Computed values

With DFT-LDA, we obtain for the Cu2Si(10-10) surface [P-62m] (9.9 Å thick layer) a density of states within about 0.2 eV of the Fermi energy of 0.297 states/eV per atom. Calculations on WHf2Si2 [P4/mbm] with DFT (PBEsol) yield a density of states within about 0.2 eV of the Fermi energy of 0.288 states/eV per atom. Calculations on the RhZr4Ge(100) surface [I422] (9.8 Å thick layer) with HISS+SOC yield a density of states within about 0.2 eV of the Fermi energy of 0.775 states/eV per atom. With DFT-LDA, we obtain for the In3Ag2(100) surface [P4/mbm] (11.2 Å thick layer) a density of states within about 0.2 eV of the Fermi energy of 0.389 states/eV per atom.